DFT results

crystal & space group & functional & result \\
\hline
LaY$_{7}$O$_{12}$ & I2$_{1}$2$_{1}$2$_{1}$ & r2SCAN & stiffness coefficient c$_{11}$ 212 GPa; stiffness coefficient c$_{12}$ 109 GPa; stiffness coefficient c$_{13}$ 110 GPa; stiffness coefficient c$_{22}$ 210 GPa; stiffness coefficient c$_{23}$ 110 GPa; stiffness coefficient c$_{33}$ 215 GPa \\
Sc$_{5}$Re$_{2}$C$_{7}$ & Cmmm & r2SCAN & stiffness coefficient c$_{11}$ 481 GPa; stiffness coefficient c$_{12}$ 107 GPa; stiffness coefficient c$_{13}$ 67.2 GPa; stiffness coefficient c$_{22}$ 353 GPa; stiffness coefficient c$_{23}$ 99.0 GPa; stiffness coefficient c$_{33}$ 347 GPa \\
Ca6Sb3As & P21/c & HSE06 & calculated E$_{gap}$ 1.52 eV \\
HfCo4Cu & F-43m & r2SCAN & Hf-site μ$_{spin}$ magnitude (incl. SOC) 0.36 μB; Co-site μ$_{spin}$ magnitude (incl. SOC) 1.69 μB; total spin moment M$_{spin}$ with spin–orbit coupling (SOC) 5.63 μB per formula unit \\
NaIrCdH$_{6}$ & F$\bar{4}$3m & r2SCAN & electron DOS effective mass 2.2 mₑ; effective density of states in the conduction band at 300 K 8.4e+19 cm^-3; CB1–CB2 separation 1.07 eV; m$_{h}$* 1.6 mₑ; DOS effective mass m*$_{DOS}$ (holes) 8.1 mₑ; valence band effective density of states N$_{v}$ at 300 K 5.8e+20 cm^-3 \\
ScMgZn$_{10}$ & Pmmm & r2SCAN & closest Zn–Zn contact distance 2.47 angstrom; distance between the nearest magnesium and zinc atoms 2.91 angstrom; distance between the nearest scandium and zinc atoms 2.97 angstrom \\
MnPaTiO$_{6}$ & C2/c & r²SCAN+U shifted to the HSE06 gap & RI at 589 nm (28° from the c axis) 2.23; n(589 nm) at 34° from the a axis 2.38; index of refraction along b at a wavelength of 589 nm 2.59 \\
RhAl$_{2}$ & Fd$\bar{3}$m & r2SCAN & density of states at the Fermi level 0.37 per eV per atom \\
NiPt$_{2}$Sn$_{8}$ & P$\bar{1}$ & r2SCAN & cell volume per atom 23.2 Å3/atom \\
K$_{3}$VO(CO$_{3}$)(O$_{2}$)$_{2}$ & Cm & r2SCAN & E(VB) − E(VB−1) 0.20 eV \\
ScZrPdPt & F-43m & r2SCAN & mean Sc Bader volume 10.5 Å^3; mean Zr Bader volume 13.8 Å^3; mean Pd Bader volume 22.2 Å^3; mean Pt Bader volume 26.4 Å^3 \\
LaRhGe2Si & I4mm & r2SCAN & shear modulus 56.4 GPa; modulus of elasticity 145 GPa; Poisson's ratio (μ) 0.28; crystal density 7.18 g/cm³; bulk modulus (K) 110 GPa; universal anisotropy index A^U 0.02 \\